| crystal | symmetry | case | theory | result |
|---|---|---|---|---|
| C49 hafnium disilicide | - | - | DFT (r2SCAN) | frequency of the lowest Γ-point optical mode (negative values denote imaginary frequencies) 111.6 cm^-1 |
| AgAuIn2Zr8 | C2/m, no. 12 | +1% biaxial strain in the (001) plane | DFT-PBEsol | frequency of the lowest Γ-point optical mode (negative values denote imaginary frequencies) 71.44 cm^-1 |
| CdCu2Ru2Zn3 | Fmmm, no. 69 | - | SevenNet-0 (machine-learned potential) | frequency of the lowest Γ-point optical mode (negative values denote imaginary frequencies) 38.37 cm^-1 |
| Br2CdF2Rb2 | I4/mmm, no. 139 | - | BEEF-vdW | frequency of the lowest Γ-point optical mode (negative values denote imaginary frequencies) 43.68 cm^-1 |
| L12 Ir3Ta | Pm-3m, no. 221 | - | DFT (LDA) | frequency of the lowest Γ-point optical mode (negative values denote imaginary frequencies) 131.1 cm^-1 |
| antifluorite lithia | - | +3% uniaxial strain along [111] | DFT-PBEsol | frequency of the lowest Γ-point optical mode (negative values denote imaginary frequencies) 398.2 cm^-1; κ_lat ⊥ c at 300 K 17.97 W m-1 K-1; lattice thermal conductivity in the c direction at 300 K 15.28 W m-1 K-1; directionally averaged lattice thermal conductivity at 300 K without isotope scattering 17.51 W m-1 K-1 |
| Al3NbO7 | Cmcm, no. 63 | - | SevenNet-l3i5 (machine-learned potential) | frequency of the lowest Γ-point optical mode (negative values denote imaginary frequencies) -225.6 cm^-1 |
| alpha-nickel monosulfide | P6_3/mmc, no. 194 | - | MACE-MPA-0 (machine-learned potential) | frequency of the lowest Γ-point optical mode (negative values denote imaginary frequencies) 72.30 cm^-1 |
| I4K2LiTl | P2/m, no. 10 | - | DFT (r2SCAN) | frequency of the lowest Γ-point optical mode (negative values denote imaginary frequencies) -90.56 cm^-1; ⟨ε∞⟩ 3.444; directionally averaged long-wavelength refractive index 1.856 |
| FeMnNi | I4mm | on the lattice of FePdNi | MACE-MPA-0 (machine-learned potential) | frequency of the lowest Γ-point optical mode (negative values denote imaginary frequencies) 120.2 cm^-1 |
| AsInLi2S4 | I-42m, no. 121 | - | PET-MAD-S 1.6 (machine-learned potential) | frequency of the lowest Γ-point optical mode (negative values denote imaginary frequencies) 57.11 cm^-1 |
| ClMgO6Tl | P312, no. 149 | - | hybrid DFT (HSE06) | frequency of the lowest Γ-point optical mode (negative values denote imaginary frequencies) 73.68 cm^-1 |
| AlCr2Mn3 | P4/mmm, no. 123 | +3% biaxial strain in the (001) plane, other dimensions held | MACE-MPA-0 (machine-learned potential) | frequency of the lowest Γ-point optical mode (negative values denote imaginary frequencies) 113.0 cm^-1 |
| ZrTaW2Ge2 | P4mm | on the lattice of ZrTaV2Ge2 | hybrid DFT (HSE06) | frequency of the lowest Γ-point optical mode (negative values denote imaginary frequencies) 103.0 cm^-1 |
| Al2S3 (aluminium sulphide) | C2/m, no. 12 | -3% biaxial strain in the (001) plane, other dimensions held | r2SCAN+D3(BJ) | frequency of the lowest Γ-point optical mode (negative values denote imaginary frequencies) 59.95 cm^-1 |
| Cs2TiI6 (cesium titanium(IV) iodide) | Fm-3m, no. 225 | - | DFT-PBEsol | frequency of the lowest Γ-point optical mode (negative values denote imaginary frequencies) 22.30 cm^-1 |
| ScAu5Si | P4/mmm | - | MACE-MPA-0 (machine-learned potential) | frequency of the lowest Γ-point optical mode (negative values denote imaginary frequencies) 50.03 cm^-1 |
| Ag8BaLa2Sr | Immm, no. 71 | - | DFT (r2SCAN) | frequency of the lowest Γ-point optical mode (negative values denote imaginary frequencies) 28.06 cm^-1 |
| PbSn5Se6 | C2/m | +1.2% shear strain between [001] and [010] | PET-OMat-S (machine-learned potential) | frequency of the lowest Γ-point optical mode (negative values denote imaginary frequencies) -39.27 cm^-1 |
| AsAu2Ca2P | P3m1, no. 156 | +5.4% shear strain between [0001] and [11-20] | PET-MAD-S 1.6 (machine-learned potential) | frequency of the lowest Γ-point optical mode (negative values denote imaginary frequencies) 38.56 cm^-1 |
| ClF (chlorine monofluoride) | P2_1/c, no. 14 | at 6 GPa | DFT (LDA) | frequency of the lowest Γ-point optical mode (negative values denote imaginary frequencies) 87.16 cm^-1 |
| BaCaSb2Zn | Cmc2_1, no. 36 | - | SevenNet-0 (machine-learned potential) | frequency of the lowest Γ-point optical mode (negative values denote imaginary frequencies) 34.77 cm^-1 |
| PbSi5C6 | P31m | - | PET-MAD-S 1.6 (machine-learned potential) | frequency of the lowest Γ-point optical mode (negative values denote imaginary frequencies) 160.0 cm^-1; directionally averaged lattice thermal conductivity κL at 300 K 92.20 W m-1 K-1; κ_lat ⊥ c at 300 K 90.80 W m-1 K-1; lattice thermal conductivity in the c direction at 300 K 95.00 W m-1 K-1; directionally averaged lattice thermal conductivity at 300 K without isotope scattering 96.48 W m-1 K-1 |
| ordered In0.25Ga0.75As | I-42m, no. 121 | at 3 GPa | hybrid DFT (HSE06) | frequency of the lowest Γ-point optical mode (negative values denote imaginary frequencies) 68.32 cm^-1 |